Formula & Symmetry & System & Theory & Remark & Isotropic hyperfine parameter a for zirconium-91 [MHz] \\
\hline
monoclinic ZrO$_2$ & P2$_1$/c & Ga-for-Zr substitution neighboring a Cl-for-O substitution (GaZr–ClO), charge -1, spin 1/2, on the O site with 3 Zr at a mean 2.09 Å, about C1 symmetry, nucleus: Zr with 7 O at 2.05 to 2.30 Å, 3.29 Å from the atom with the most spin & PBEsol on HSE06 geometries & hardly checked against measurements for such a metal; this charge is never the stable one; much of the isotropic part may be the PAW potential's error; the isotropic part is numerically unsure by about 3 MHz; the orbital term is left out, and may be large; the isotropic part lacks core polarization & 7.02 \\